Computed values

## Ta4NiP (P4/mcc)
PBEsol + SOC results
superconducting T<sub>c</sub> for a Coulomb pseudopotential of 0.10: 3.0 K
superconducting T<sub>c</sub> for a Coulomb pseudopotential of 0.16: 1.1 K

## W<sub>4</sub>MgO<sub>12</sub> (P1)
r²SCAN+U and HSE06 results
remark: signs depend on the cell's orientation
piezoelectric coefficient d<sub>21</sub>: -4.2 pC/N
piezoelectric coefficient d<sub>22</sub>: -10.0 pC/N
piezoelectric coefficient d<sub>23</sub>: 8.0 pC/N
piezoelectric coefficient d<sub>24</sub>: -5.2 pC/N
piezoelectric coefficient d<sub>25</sub>: 0.7 pC/N
piezoelectric coefficient d<sub>26</sub>: 7.7 pC/N